PBEsol predicts that Cd3Hg3Zn2Se8 (space group Cmm2) (+0.8% biaxial strain in the (001) plane) has a lowest optical phonon at the zone centre (negative if imaginary) of 22.26 cm⁻¹.

PBEsol gives rhombohedral ScZnAlO4 (space group R3m) a volume of 10.8 Å³ per atom.

MACE-MPA-0 (machine-learned potential) gives cubic Nb2Cd3Bi4 (space group P-43m) a lowest optical phonon at the zone centre (negative if imaginary) of -30.36 cm⁻¹.

AM05 predicts that orthorhombic NbRuCo (space group Imma) (remark: doubtful: it includes the strain energy of another functional's geometry) has a formation energy of -0.12 eV per atom.

r2SCAN predicts that YSc5N6 (space group Pmmm) (-2% biaxial strain in the (001) plane) has an energy relative to the unstrained cell of 14.98 meV/atom and a mean in-plane stress, positive in tension of -9.943 GPa.

PBEsol gives Tl2PBr (space group P4/mmm) a volume of 25.0 Å³ per atom.

AM05+U predicts that sulvanite copper niobium sulfide (space group P-43m) has an electron effective mass of 1.16 electron masses.

PET-OMAD-S (machine-learned potential) predicts that orthorhombic IrRh2Al3 (space group Cmmm) has a bulk modulus of 203 GPa.

r2SCAN gives trigonal K2BiAsSnS6 (space group P3) ((0001) plane strained biaxially by +3%) a hole mass (harmonic mean over directions) of 1.232 m_e, an energy relative to the unstrained cell of 13.38 meV/atom and a mean in-plane stress, positive in tension of 2.591 GPa.

r2SCAN gives pyrite-type ruthenium diselenide (P = 6 GPa) a lattice constant a of 5.898 Å, a density of 8.385 g/cm³, a mean distance to the nearest neighbour of 2.451 Å and a mean distance from the Se site to its 4 nearest neighbours of 2.454 Å. When RuSe2 (pyrite, Pa-3) at ambient pressure is measured, a = 5.934 Å and the density is 8.25 g/cm³.

PBEsol gives FeNi (space group R-3m) a density of states within about 0.2 eV of the Fermi level of 0.918 states/eV per atom, a mean Fermi velocity of 3.473 10⁵ m/s, a spin polarisation near the Fermi level of -44.60 %, a largest spin moment on one atom of 2.379 μB and an energy relative to the CsCl type structure of -95.03 meV/atom. Experiment gives Fe0.5Ni0.5 (alloy, Fm-3m) an ordered moment of 2.54 μB (single crystal, for Fe, 300 K, disordered, neutron scattering).

PBEsol gives orthorhombic BiMnO2S (space group Fmm2) a density of states within about 0.4 eV of the Fermi level of 0.284 states/eV per atom and a largest spin moment on one atom of 2.914 μB.

PBE gives hexagonal Lu8CoGa3 (space group P63mc) a lattice constant a of 9.790 Å and a lattice constant c of 6.774 Å.

LDA predicts that trigonal CdMnTe2 (space group P-3m1) (uniaxially strained by -3% along [0001]) has a mean Fermi velocity of 3.524 10⁵ m/s, a spin polarisation near the Fermi level of -9.89 %, a largest spin moment on one atom of 3.748 μB, an energy relative to the unstrained cell of 2.097 meV/atom and a uniaxial stress, positive in tension of -0.680 GPa.

PBE gives Fe2SSe (space group P21/m) (-1% uniaxial strain along [100]) a volume of 15.3 Å³ per atom.

PBE predicts that orthorhombic NbW3C4 (space group Imm2) ((100) plane strained biaxially by +3%) has a longest distance from C to its first shell of neighbours of 2.306 Å and a strain normal to the (100) plane of -1.718 %.

PW91 predicts that trigonal SnMgSeTe (space group P3m1) has a hole mass (harmonic mean over directions) of 0.217 m_e.

rev-vdW-DF2 gives hexagonal WSeTe (space group P-6m2) ((0001) plane strained biaxially by +3%) a volume of 24.0 Å³ per atom.

r2SCAN gives tetragonal B3AsSb2 (space group I-4m2) a calculated band gap of 0.83 eV.

PBEsol predicts that rhombohedral ordered KCl0.75Br0.25 (space group R-3m) ((0001) in-plane biaxial strain of +3%, no out-of-plane cell relaxation) (remark: without LO-TO splitting) has a highest zone-center phonon of 173 cm⁻¹.

PBEsol gives Ba2SnPbO6 (space group P4/mmm) (remark: doubtful) a density of states within about 0.2 eV of the Fermi level of 0.056 states/eV per atom.

LDA gives cubic perovskite cesium lead fluoride (+1% axial strain along [111] at fixed cross-section) an energy relative to the unstrained cell of 0.372 meV/atom and a uniaxial stress, positive in tension of 0.663 GPa.

r2SCAN gives cubic Li2SmNd (space group Fm-3m) a magnetic moment of 2.81 μB per atom.

PBE gives monoclinic MnZn2Te3 (space group Cm) (+1.6% axial strain along [100] at fixed cross-section) a magnetic moment of 0.00 μB per atom.

r2SCAN gives trigonal CoAgAl (space group P3m1) ((0001) plane strained biaxially by +2.4%) a magnetic moment of 0.53 μB per atom.

LDA gives hexagonal RuAg (space group P-6m2) a mean Fermi velocity of 3.159 10⁵ m/s.

GW (G0W0@PBEsol) predicts that tetragonal LaOCl (space group P4/nmm) has a calculated band gap of 6.89 eV.

PET-MAD-S 1.6 (machine-learned potential) predicts that rhombohedral ZrSnSi8C10 (space group R3m) has a volume of 11.5 Å³ per atom.

PBEsol predicts that hexagonal TiO2 (titanium dioxide) (space group P6222) ((11-20) plane strained biaxially by -3%) has a lattice constant a of 5.643 Å, a lattice constant c of 6.087 Å, a density of 2.294 g/cm³, a mean distance to the nearest neighbour of 1.799 Å, a shortest distance from O to its first shell of neighbours of 1.795 Å and a longest distance from O to its first shell of neighbours of 1.809 Å. In the lab, unstrained TiO2 (rutile, P42/mnm) shows a density of 4.25 g/cm³ (synthetic).

SCAN predicts that rhombohedral ScAl2GaO6 (space group R3) (shear strain of +3.38% between the [1-100] and [0001] directions) has a calculated band gap of 5.13 eV.

mBJ predicts that CuCrO2 (space group C2/m) (+1% biaxial strain in the (001) plane, other dimensions held) (remark: doubtful: the k-points may have missed a band edge, or a crossing of bands) has an electron effective mass of 2.42 electron masses.

PBE predicts that orthorhombic P2Se5 (phosphorus pentaselenide) (space group Fdd2) has a hole mass (harmonic mean over directions) of 0.917 m_e.